Calculated properties

hexagonal GaIn4Pt3Cs (P6/mmm)
functional: r2SCAN+rVV10
theoretical density: 8.41 g/cc
energy above the convex hull of competing phases: 133 meV atom⁻¹
cohesive energy of the solid: 4.06 eV per atom
DOS(E_F): 0.18 per eV per atom

orthorhombic NbTaNa2Te4 (Pmmn)
functional: HSE06
calculated energy band gap: 0.85 eV